Simulation summary

Formula & Theory & E_f [eV/atom] \\
\hline
C15b HfNi5 & SevenNet-0 (machine-learned potential) & -0.4 \\